DFT results

r²SCAN run on NaIrPbH6 (space group F-43m) finished: calculated least direct gap = 2.33 eV